PET-OMat-S (machine-learned potential) run on ordered HgSe0.5Te0.5 (Cm) finished: formation energy = -0.16 eV per atom
BEEF-vdW run on Ba2MnO4 (I4/mmm) finished: maximum local spin moment = 2.623 μ_B
DFT (r2SCAN) run on Hf3Ru4Zn (R-3m), ε_biax = +3% in the (0001) plane finished: lattice strain Δd/d_0 of the (0001) planes = -2.279 %
HSE06+D3 run on S2Se3TeW3 (Cm), applied [100]–[010] shear of +2.25% finished: theoretical smallest direct gap = 1.836 eV, median energy of optical excitations = 5.117 eV, E_strain = 2.780 meV per atom, shearing stress = 1.950 GPa
r²SCAN+D3(BJ) run on C9H5N (P-1), +1.5% biaxial strain in the (010) plane finished: maximum first-shell bond length around hydrogen = 1.085 angstrom, lattice strain Δd/d_0 of the (010) planes = -0.450 %
DFT (r2SCAN) run on Ta3Ir4Co (P4/mmm), on the lattice of Ta3Ir4Al finished: theoretical E_g = 0.00 eV
r²SCAN+D3(BJ) run on NbPt3Se6Te2 (P3m1) finished: density of states within about 0.4 eV of the Fermi energy = 0.421 states/eV per atom
MVS run on Al3Ni3Ru2Si2 (Amm2), ε_biax = +1% in the (001) plane finished: density of states within about 0.2 eV of the Fermi energy = 0.305 states/eV per atom
r²SCAN+rVV10 run on PbS (P63mc) finished: theoretical E_g = 0.59 eV; vs lab value: PbS (phase not stated): band gap = 0.4 eV (298 K, depends on assumed effective masses, p-n junction measurements)
DFT (LDA) run on ordered Sn0.5Ge0.5Se0.5Te0.5 (Pm), (001)-plane biaxial strain: +3%, cell clamped out of plane finished: E_strain = 11.92 meV per atom, mean in-plane normal stress in the tension-positive convention = 2.269 GPa
DFT (r2SCAN) run on MoPd12 (Im-3) finished: density of states within about 0.4 eV of the Fermi energy = 1.118 states/eV per atom, Hill-averaged shear modulus G_H = 51.69 GPa, Young's modulus E in the Hill approximation = 141.1 GPa, c11 = 255.3 GPa, c12 = 132.7 GPa, c44 = 46.12 GPa
hybrid DFT (HSE06) run on YbCuIn2 (Cmcm) finished: theoretical E_g = 0.00 eV